crystal, space group, experiment, functional, remark, formation energy from the elements [eV per atom]
orthorhombic In5Al2PAs6, "Imm2, #44", -, PBE, -, -0.3
cubic KCdI3, "Pm-3m, #221", -, PET-OMat-S (machine-learned potential), -, -1.0
tetragonal Cd5S2Se2Te, "I4mm, #107", -, PBEsol, -, -0.4
rhombohedral Au2CdMnCl6, "R3, #146", -, PBEsol, -, -0.6
orthorhombic ZrTi2VO8, "Cmm2, #35", -, PBE, -, -2.9
orthorhombic RbErFe4As4, "Cmmm, #65", -, PBE, -, -0.3
hexagonal GdFeNi3B, "P6/mmm, #191", -, PBE+U, -, -0.4
Cd2Sn2GeO8, C2/m, -, r²SCAN, -, -1.6
tetragonal Ni2PtPd, "I4/mmm, #139", -, PET-OMat-S (machine-learned potential), -, 0.0
tetragonal BaLi2Se2, "I4/mmm, #139", -, LDA, -, -1.7
rhombohedral BaSnPCl, "R3m, #160", -, PW91, -, -1.3
monoclinic Hf2TiVSe8, "Pm, #6", -, r²SCAN, doubtful: it includes the strain energy of another functional's geometry, -1.1
tetragonal ditantalum pentoxide, "I4/mmm, #139", Ta2O5 (phase not stated): formation enthalpy -2027 kJ/mol, LDA, -, -3.1
wurtzite gallium monophosphide, -, "GaP (cubic, F-43m): formation enthalpy -102 kJ/mol, or -0.529 eV/atom", PET-OMAD-S (machine-learned potential), -, -0.4
tetragonal LiEu4Sb2, "I-42d, #122", -, PBE+U, -, -0.7
W2S3Se, Pmm2, -, LDA, doubtful: it includes the strain energy of another functional's geometry, -0.9
TaWMo2As4, Pmm2, -, r²SCAN, -, -0.3
tetragonal NaLaMnO4, "P4/nmm, #129", -, PBE+U, -, -2.6
tetragonal La2NiSiO6, "P4/mmm, #123", -, PBEsol, not the ground state, -2.8
monoclinic TaNbP2, "Cm, #8", -, rev-vdW-DF2, doubtful: it includes the strain energy of another functional's geometry, -1.0
Ti2PdZn, P4/mmm, -, SCAN, doubtful: it includes the strain energy of another functional's geometry, -0.4
SbGaSe2Te, R3m, -, PET-OMAD-S+D3(BJ) (machine-learned potential), -, -0.3
tetragonal ScMn5Sn2C2, "I4/mmm, #139", -, PBE, -, -0.1
Cd2SSe, P4/nmm, -, LDA, doubtful: it includes the strain energy of another functional's geometry, -0.5